WHf2SiO8 [Pm]
functional: r2SCAN
lattice constant a: 4.684 Å
lattice constant b: 2.991 Å
lattice constant c: 9.393 Å
density: 8.794 g/cm³
mean distance to the nearest neighbour: 1.922 Å
β of the conventional cell: 90.09 °

lithium manganese molybdenum oxide (LiMnMo$_{2}$O$_{8}$) [C2/c]
functional: PBE+U
largest spin moment on one atom: 3.870 μB

ordered Hf$_{0.5}$Ti$_{0.5}$VO$_{4}$ [Pm], +0.8% isotropic strain within the (010) plane
functional: PBEsol
longest distance from O to its first shell of neighbours: 2.090 Å

Mg2Zn2SeTe3 [Pmm2], +3.6% shear strain between [001] and [010]
functional: GLLB-SC
calculated band gap: 2.3 eV

yttrium platinum bismuth antimonide (Y$_{2}$Pt$_{2}$BiSb) [R3m]
functional: PBE
lattice constant a: 4.723 Å
lattice constant c: 23.15 Å
density: 10.01 g/cm³
mean distance to the nearest neighbour: 2.858 Å

SbFeO$_{3}$ [R3m]
functional: HSE06
largest spin moment on one atom: 4.132 μB

copper lead tin sulfide (Cu$_{2}$PbSnS$_{5}$) [P3m1]
functional: MACE-MPA-0 (machine-learned potential)
remark: doubtful: it includes the strain energy of another functional's geometry
formation energy: -0.2 eV per atom

InCsI2 [P-3m1, #164]
functional: HSE06@PBE
calculated smallest direct gap: 3.205 eV

Ge5C3 [Amm2], at 5 GPa
functional: GFN1-xTB (tight binding)
remark: doubtful: it relaxed to a cell whose proportions differ from the given one's by over 8%
volume: 15 Å³ per atom

MnFeNi6 [P4/mmm]
functional: SCAN
density of states within about 0.2 eV of the Fermi level: 0.435 states/eV per atom
spin polarisation near the Fermi level: -31.75 %
largest spin moment on one atom: 3.696 μB

BiSbSe$_{3}$, freestanding sheet, in-plane ε$_{xx}$ = ε$_{yy}$ = +4.8%
functional: PBEsol
mean distance to the nearest neighbour: 2.866 Å
height between the outermost atoms: 6.585 Å
shortest distance from Bi to its first shell of neighbours: 2.892 Å
longest distance from Bi to its first shell of neighbours: 3.066 Å

Ca2BiTaO6 [P4/mmm]
functional: r2SCAN
volume: 15 Å³ per atom